Calculated properties

Formula	Space group	System	Theory	Remark	Isotropic HFCC of gold-197 [MHz]	Dipolar part T of the ¹⁹⁷Au hyperfine coupling (A∥ = a_iso + 2T) [MHz]
diamond cubic Si	Fd-3m	Au on Si's site, charge +1, spin 1, about Cs symmetry, nucleus: Au with 4 Si at 2.44 to 2.47 Å, part of the defect and with the most spin	HSE06 hybrid DFT	transition-metal guests' couplings missed their lab check; the ground state is unsure; the orbital term is left out, and may be large	-41.9	-9.05